First-principles data

Formula, Case, Functional, Remark, Result
tetragonal BaTiO3, gold on the titanium site, DD-RSH-CAM, the perfect host is probably unstable at 0 K, minimum Au–O interatomic distance in charge state -3 2.26 Å; displacement of Au from the lattice site in charge state -3 0.07 Å
the aqueous cleavage of the Sc-N bond of Sc(OH)2(H2O)-NHSc(OH)2(H2O) (a cluster model of ScN) by HF2⁻, "3 further explicit waters, etchant at 1 mol/L, a path on which the metal first binds the new group", ωB97M-V/C-PCM//B3LYP-D4, "this method missed its lab check; includes the metal's uptake of water; the metal may hold too few waters; forms with a further bridge, which can be much lower, were left out", "ΔG‡_TS2 vs. infinitely separated reactants, Sc-F formation with Sc-O scission, 25 °C -104.1 kJ mol⁻¹; Gibbs free energy of TS3 (Sc-N bond cleavage and H transfer) relative to the separated reactants at 25 °C -110.7 kJ mol⁻¹"